Computed values

Formula	Space group	Case	Method	Remark	Result
elemental ruthenium	P6$_{3}$/mmc, hexagonal	Mo-F pair (Mo on Ru's site and F off-centre on a vacant Ru site), 96-site cell, d$_{pair}$ = 2.08 Å, site-to-site distance 2.65 Å, 2 host neighbors in common, CN(F–Ru) = 2	PBEsol on rescaled r²SCAN geometries	the same calculation in r2SCAN missed its lab check on indium's pairs in Cu and Ag; may include binding to the vacancy beside F; the interaction reaches far, so further shells and periodic images may matter	binding energy Eb (positive values indicate an attractive interaction) 0.447 eV
single N atom on free-standing graphene, V6 pore, 6 rim C–H terminations (one H per rim atom)	-	-	RPBE-D3(0) on r²SCAN+rVV10 geometries	barely checked against measurements; a lower state that displaces an atom of the sheet isn't counted	adsorption energy at the most favorable site (isolated-atom reference, positive if exothermic) 1.76 eV; adsorption energy referenced to ½ N2, at the deepest site 3.27 eV; deepest-site energy with respect to the adsorbed atom on the undefected layer -1.11 eV
lone Sn atom on a substrate-free pristine 1T-PtSe2 single layer	-	-	RPBE on r²SCAN+rVV10 geometries	the same calculation in r2SCAN+rVV10 missed its lab check; may not be converged; at its deepest site the atom has taken the place of one Pt, which it pushed off	binding energy at the most stable site, relative to the free atom (positive = bound) 1.47 eV
orthorhombic NiSi	Pnma, no. 62	substitutional Al-Al pair on Si sites, isostructural with MnP, 96 sites per supercell, pair at 3.85 Å with a nominal site separation of 3.80 Å, coordination shells sharing 2 host atoms	r2SCAN	not checked against measurements	binding energy Eb (positive values indicate an attractive interaction) -0.042 eV
cubic Ir	Fm-3m, no. 225	substitutional-interstitial Ti-H pair (Ti on the Ir site), 108-atom host supercell	r2SCAN	not checked against measurements	binding energy Eb in the most energetically favorable arrangement identified (positive values indicate attraction) 0.164 eV
cubic Cu	Fm-3m, no. 225	Ta-F complex formed by replacing two Cu atoms with one Ta and one F, separated by 4.44 Å in a supercell with 108 lattice sites, nominal site-to-site distance 4.37 Å, 1 host atom adjacent to both	RPBE on rescaled r²SCAN geometries	the same calculation in r2SCAN missed its lab check on indium's pairs in Cu and Ag; the interaction reaches far, so further shells and periodic images may matter	binding energy Eb (positive values indicate an attractive interaction) 0.076 eV
one Cl atom on free-standing graphene with a divacancy whose 4 rim atoms are replaced by O	-	-	rev-vdW-DF2 on r²SCAN+rVV10 geometries	barely checked against measurements	adsorption energy at the most favorable site (isolated-atom reference, positive if exothermic) 1.83 eV; adsorption energy referenced to ½ Cl2, at the deepest site -0.41 eV; deepest-site energy with respect to the adsorbed atom on the undefected layer -0.76 eV
one Cs atom on substrate-free monolayer 1H-MoSe2 with a Mo-centred vacancy complex that includes all six Se neighbours, three from each face	-	-	rev-vdW-DF2 on r²SCAN+rVV10 geometries	the same calculation in r2SCAN+rVV10 missed its lab check; the empty opening is metastable	binding energy at the most stable site, relative to the free atom (positive = bound) 3.57 eV; relative energy of the permeation transition state (reference: isolated atom) -2.41 eV; energy of the most strongly bound site measured from the adatom state on the pristine sheet -2.10 eV; relative energy of the pass-through transition state (zero: adatom on pristine sheet) -0.94 eV